First-principles data

* ordered Ga0.5Al0.5Sb0.5As0.5 (Pm): r²SCAN harmonic mean of the directional hole effective masses 0.118 mₑ
* ordered InTe0.5Se0.5 (Cm), sheet, N = 2 layers: r²SCAN+rVV10 harmonic mean of the directional hole effective masses 2.314 mₑ
* Mg2Zn2TeSe3 (R3m): PW91 harmonic mean of the directional hole effective masses 0.380 mₑ
* GeCO4 (Cc): GGA-PBE (remark: doubtful) harmonic mean of the directional hole effective masses 4.747 mₑ